| crystal | symmetry | system | theory | remark | result |
|---|---|---|---|---|---|
| AuNiSn2 | R3 | - | DFT (LDA) | - | density of states within about 0.4 eV of the Fermi energy 0.489 states/eV per atom |
| NbZrHf2O8 | Amm2, No. 38 | -0.75% [100] uniaxial strain | DFT-PBEsol | doubtful | density of states within about 0.4 eV of the Fermi energy 0.306 states/eV per atom |
| B2 MnNi | - | - | DFT-PBE | - | density of states within about 0.4 eV of the Fermi energy 0.895 states/eV per atom; largest single-site spin moment (m_max) 3.145 μ_B |
| VNbTi2O8 | Pmmm, No. 47 | ε_biax = -1% in the (001) plane | DFT-PBE | - | density of states within about 0.4 eV of the Fermi energy 0.412 states/eV per atom; degree of spin polarisation around E_F 58.40 %; largest single-site spin moment (m_max) 1.057 μ_B; elastic strain energy 3.924 meV per atom; mean in-plane stress σ_∥ (positive = tensile) -5.682 GPa |
| Ga5BN4Sb2 | P3m1, No. 156 | - | DFT-PBEsol | - | density of states within about 0.4 eV of the Fermi energy 0.128 states/eV per atom |
| GeSi5C5Sn | P3m1 | - | GFN1-xTB (tight binding) | - | density of states within about 0.4 eV of the Fermi energy 0.076 states/eV per atom |
| ReSTe | Pm | - | DFT-PBEsol | - | density of states within about 0.4 eV of the Fermi energy 0.340 states/eV per atom |
| Ga2Rh5As | Pbam, No. 55 | ε_biax = +1% in the (100) plane | DFT-PBE | - | density of states within about 0.4 eV of the Fermi energy 0.539 states/eV per atom |
| Hf2Sb | P4/nmm, No. 129 | - | rVV10 | - | density of states within about 0.4 eV of the Fermi energy 0.737 states/eV per atom |
| V2Al5 | P4/mbm | -0.5% uniaxial strain along [100] | DFT (LDA) | - | density of states within about 0.4 eV of the Fermi energy 0.601 states/eV per atom |
| ordered CuS0.5Se0.5 | P3m1, No. 156 | - | DFT-PBE | - | density of states within about 0.4 eV of the Fermi energy 0.340 states/eV per atom |
| Pt9FeMn2 | P4/mmm, No. 123 | - | DFT (LDA) | - | density of states within about 0.4 eV of the Fermi energy 0.914 states/eV per atom; degree of spin polarisation around E_F 5.06 %; largest single-site spin moment (m_max) 3.625 μ_B |
| BiFe | Cmcm, No. 63 | - | rSCAN | not the ground state | density of states within about 0.4 eV of the Fermi energy 0.763 states/eV per atom; largest single-site spin moment (m_max) 2.602 μ_B |
| Fe2CoCu | I4/mmm | - | DFT-r2SCAN | - | density of states within about 0.4 eV of the Fermi energy 0.570 states/eV per atom; degree of spin polarisation around E_F -52.64 %; largest single-site spin moment (m_max) 2.895 μ_B |
| HfWVC3 | P-3m1 | - | DFT-PBEsol | - | density of states within about 0.4 eV of the Fermi energy 0.435 states/eV per atom |
| ordered Ta0.5Nb0.5W | C2/m, No. 12 | C2/m-ordered, unlike-pair fraction 44% | PBE+SOC | - | density of states within about 0.4 eV of the Fermi energy 0.663 states/eV per atom |
| Al7Mo6 | R-3m, No. 166 | +0.8% [11-20] uniaxial strain | DFT-PBEsol | - | density of states within about 0.4 eV of the Fermi energy 0.566 states/eV per atom; elastic strain energy 0.785 meV per atom; axial stress under uniaxial loading (tensile positive) 2.243 GPa |
| ordered Zr0.5Ti0.5VO4 | C222, No. 21 | -1.5% [100] uniaxial strain | DFT-PBEsol | - | density of states within about 0.4 eV of the Fermi energy 0.423 states/eV per atom; degree of spin polarisation around E_F 88.72 %; largest single-site spin moment (m_max) 0.951 μ_B; elastic strain energy 1.351 meV per atom; axial stress under uniaxial loading (tensile positive) -2.337 GPa |
| WCu5 | P6322 | at 12 GPa | WC | - | density of states within about 0.4 eV of the Fermi energy 0.614 states/eV per atom |
| AlW3C2 | P63/mmc, No. 194 | - | RPBE | - | density of states within about 0.4 eV of the Fermi energy 0.655 states/eV per atom |
| Al3Hf3C5 | P63/mmc, No. 194 | ε_biax = +2% in the (10-10) plane | DFT-r2SCAN | - | density of states within about 0.4 eV of the Fermi energy 0.078 states/eV per atom; elastic strain energy 13.27 meV per atom; mean in-plane stress σ_∥ (positive = tensile) 8.779 GPa |
| VMnNP | Cc, No. 9 | biaxially strained by +1.6% in the (001) plane, cell otherwise fixed | DFT-r2SCAN | doubtful: the average over energy may be far from the value at the Fermi level itself, and can even change the other way | density of states within about 0.4 eV of the Fermi energy 0.751 states/eV per atom |
| Bi2Se | P-3m1 | +3% biaxial strain in the (10-10) plane | revPBE | doubtful | density of states within about 0.4 eV of the Fermi energy 0.456 states/eV per atom |
| V3MoS8 | C2/m, No. 12 | - | TPSS | - | density of states within about 0.4 eV of the Fermi energy 0.771 states/eV per atom |
| MoTi3V2N6 | Pmm2 | - | DFT-PBEsol | - | density of states within about 0.4 eV of the Fermi energy 0.597 states/eV per atom |
| Ga2FeTe4 | P-42m, No. 111 | ε_biax = +2% in the (001) plane | DFT-PBE | - | density of states within about 0.4 eV of the Fermi energy 0.389 states/eV per atom; largest single-site spin moment (m_max) 3.053 μ_B; elastic strain energy 3.528 meV per atom; mean in-plane stress σ_∥ (positive = tensile) 0.915 GPa |
| Mo3Al8 | C2/m | -3% uniaxial strain along [010], other dimensions held | DFT-r2SCAN | - | density of states within about 0.4 eV of the Fermi energy 0.176 states/eV per atom; elastic strain energy 12.20 meV per atom; axial stress under uniaxial loading (tensile positive) -8.870 GPa |
| MoSnS4 | Imma, No. 74 | - | DFT-PBE | - | density of states within about 0.4 eV of the Fermi energy 0.497 states/eV per atom |
| TaRuN2 | P-6 | - | DFT-PBEsol | - | density of states within about 0.4 eV of the Fermi energy 0.690 states/eV per atom |
| NiPdCoFe | Pmm2, No. 25 | - | DFT-PBE | - | density of states within about 0.4 eV of the Fermi energy 0.825 states/eV per atom; degree of spin polarisation around E_F -60.28 %; largest single-site spin moment (m_max) 3.079 μ_B |
| Ru4LaP12 | Im-3, No. 204 | - | DFT-PBEsol | doubtful | density of states within about 0.4 eV of the Fermi energy 0.174 states/eV per atom |
| PdMnSbBi | P3m1, No. 156 | ε_biax = -0.75% in the (0001) plane | DFT-PBEsol | - | density of states within about 0.4 eV of the Fermi energy 0.622 states/eV per atom; largest single-site spin moment (m_max) 3.320 μ_B; elastic strain energy 0.591 meV per atom; mean in-plane stress σ_∥ (positive = tensile) -0.599 GPa |